r²SCAN run on Ga2Y4O9 [P2_1/c, #14] finished: root-mean-square displacement of Y along one axis at 0 K = 0.036 angstrom, root-mean-square displacement of Ga along one axis at 0 K = 0.036 angstrom, root-mean-square displacement of O along one axis at 0 K = 0.057 angstrom
r²SCAN+U run on farringtonite-type cobalt phosphate finished: root-mean-square displacement of Co along one axis at 0 K = 0.043 angstrom, root-mean-square displacement of P along one axis at 0 K = 0.040 angstrom, root-mean-square displacement of O along one axis at 0 K = 0.058 angstrom
r²SCAN run on V3S4 [P63/m] finished: root-mean-square displacement of V along one axis at 0 K = 0.044 angstrom, root-mean-square displacement of S along one axis at 0 K = 0.047 angstrom
r²SCAN run on MgCu2-type Fe2Y finished: root-mean-square displacement of Y along one axis at 0 K = 0.039 angstrom, root-mean-square displacement of Fe along one axis at 0 K = 0.045 angstrom
r²SCAN+rVV10 run on KTl4I5 [Immm] finished: root-mean-square displacement of K along one axis at 0 K = 0.069 angstrom, root-mean-square displacement of Tl along one axis at 0 K = 0.049 angstrom, root-mean-square displacement of I along one axis at 0 K = 0.053 angstrom
r²SCAN+U run on Mg2VO4 [I41/amd] finished: root-mean-square displacement of Mg along one axis at 0 K = 0.049 angstrom, root-mean-square displacement of V along one axis at 0 K = 0.038 angstrom, root-mean-square displacement of O along one axis at 0 K = 0.053 angstrom
r²SCAN run on Sn2Li5 [R-3m, #166] finished: root-mean-square displacement of Li along one axis at 0 K = 0.098 angstrom, root-mean-square displacement of Sn along one axis at 0 K = 0.044 angstrom
r²SCAN+rVV10 run on tetragonal bismuth oxychloride finished: root-mean-square displacement of Bi along one axis at 0 K = 0.032 angstrom, root-mean-square displacement of O along one axis at 0 K = 0.055 angstrom, root-mean-square displacement of Cl along one axis at 0 K = 0.058 angstrom
r²SCAN+rVV10 run on InScAg2Se4 [I-4, #82] finished: root-mean-square displacement of Ag along one axis at 0 K = 0.061 angstrom, root-mean-square displacement of Sc along one axis at 0 K = 0.053 angstrom, root-mean-square displacement of In along one axis at 0 K = 0.046 angstrom, root-mean-square displacement of Se along one axis at 0 K = 0.051 angstrom
r²SCAN run on Fe5B3 [I4/mcm, #140] finished: root-mean-square displacement of Fe along one axis at 0 K = 0.037 angstrom, root-mean-square displacement of B along one axis at 0 K = 0.057 angstrom
r²SCAN run on CuBiLa2S5 [Pnma, #62] finished: root-mean-square displacement of La along one axis at 0 K = 0.037 angstrom, root-mean-square displacement of Bi along one axis at 0 K = 0.035 angstrom, root-mean-square displacement of Cu along one axis at 0 K = 0.057 angstrom, root-mean-square displacement of S along one axis at 0 K = 0.053 angstrom
r²SCAN+rVV10 run on In2CaAs2 [R-3m, #166] finished: root-mean-square displacement of Ca along one axis at 0 K = 0.054 angstrom, root-mean-square displacement of In along one axis at 0 K = 0.041 angstrom, root-mean-square displacement of As along one axis at 0 K = 0.043 angstrom
r²SCAN+rVV10 run on Cs2GeSe4 [C2/m, #12] finished: root-mean-square displacement of Cs along one axis at 0 K = 0.051 angstrom, root-mean-square displacement of Ge along one axis at 0 K = 0.046 angstrom, root-mean-square displacement of Se along one axis at 0 K = 0.052 angstrom
r²SCAN run on AlLi5S4 [P2_1/m, #11] finished: root-mean-square displacement of Li along one axis at 0 K = 0.100 angstrom, root-mean-square displacement of Al along one axis at 0 K = 0.052 angstrom, root-mean-square displacement of S along one axis at 0 K = 0.056 angstrom
r²SCAN+rVV10 run on Ba5Bi3 [P63/mcm] finished: root-mean-square displacement of Ba along one axis at 0 K = 0.047 angstrom, root-mean-square displacement of Bi along one axis at 0 K = 0.039 angstrom
r²SCAN run on Mn3AlB4 [Pmmm] finished: root-mean-square displacement of Mn along one axis at 0 K = 0.038 angstrom, root-mean-square displacement of Al along one axis at 0 K = 0.048 angstrom, root-mean-square displacement of B along one axis at 0 K = 0.053 angstrom
r²SCAN run on Ba3P6O6N8 [P-3, #147] finished: root-mean-square displacement of Ba along one axis at 0 K = 0.038 angstrom, root-mean-square displacement of P along one axis at 0 K = 0.038 angstrom, root-mean-square displacement of O along one axis at 0 K = 0.056 angstrom, root-mean-square displacement of N along one axis at 0 K = 0.053 angstrom
r²SCAN run on Mg4ZrN4 [P-1] finished: root-mean-square displacement of Mg along one axis at 0 K = 0.051 angstrom, root-mean-square displacement of Zr along one axis at 0 K = 0.032 angstrom, root-mean-square displacement of N along one axis at 0 K = 0.056 angstrom
r²SCAN run on OsLiF6 [R-3, #148] finished: root-mean-square displacement of Li along one axis at 0 K = 0.091 angstrom, root-mean-square displacement of Os along one axis at 0 K = 0.034 angstrom, root-mean-square displacement of F along one axis at 0 K = 0.067 angstrom
r²SCAN run on strontium metaniobate [C2/m, #12] finished: root-mean-square displacement of Sr along one axis at 0 K = 0.043 angstrom, root-mean-square displacement of Nb along one axis at 0 K = 0.033 angstrom, root-mean-square displacement of O along one axis at 0 K = 0.059 angstrom
r²SCAN run on hexagonal GaMn3 finished: root-mean-square displacement of Mn along one axis at 0 K = 0.045 angstrom, root-mean-square displacement of Ga along one axis at 0 K = 0.042 angstrom
r²SCAN run on VGaMn3Se8 [R3m, #160] finished: root-mean-square displacement of Mn along one axis at 0 K = 0.047 angstrom, root-mean-square displacement of Ga along one axis at 0 K = 0.044 angstrom, root-mean-square displacement of V along one axis at 0 K = 0.053 angstrom, root-mean-square displacement of Se along one axis at 0 K = 0.045 angstrom
r²SCAN run on AgTlS [Pnma, #62] finished: root-mean-square displacement of Tl along one axis at 0 K = 0.048 angstrom, root-mean-square displacement of Ag along one axis at 0 K = 0.055 angstrom, root-mean-square displacement of S along one axis at 0 K = 0.063 angstrom
r²SCAN run on ScCrN2 [R-3m] finished: root-mean-square displacement of Sc along one axis at 0 K = 0.037 angstrom, root-mean-square displacement of Cr along one axis at 0 K = 0.036 angstrom, root-mean-square displacement of N along one axis at 0 K = 0.049 angstrom